| Compound | Space group | System | Method | Remark | Result |
|---|---|---|---|---|---|
| In2Al2PAs3 | Cmmm | at 8 GPa | LAK | - | near-Fermi-level density of states (DOS, window half-width ≈ 0.2 eV) 0.406 states/eV per atom |
| Hg8SSe7 | P3m1 | - | DFT (PBEsol) | - | atomic volume 28.6 Å³ per atom |
| C14H18Ag2Cl4N2 | C2/m | (001)-plane biaxial strain: -3% | rVV10 | - | atomic volume 10.7 Å³ per atom |
| BaAg2HfSe4 | I222 | - | DFT (r2SCAN) | - | formation energy from the elements -1.20 eV per atom |
| Fe2Pd3Pt2Ni | Amm2 | -3% [010] uniaxial strain | DFT (PBEsol) | - | cell parameter a 2.685 Å; b-axis length 5.212 Å; c 15.27 Å; density 13.68 g/cc; average nearest-neighbor distance 2.555 Å; min. Fe–1NN distance 2.490 Å |
| BeCd2SeTe2 | Imm2 | - | DFT (PBEsol) | - | me* 0.11 m0 |
| C10H16N2O2 | P-1 | at 1 GPa | vdW-DF2 | doubtful | harmonic mean of the directional hole effective masses 4.780 m0 |
| SO3 | P-421c | at 1 GPa | LC-ωPBE | - | calculated minimum direct band gap 13.53 eV |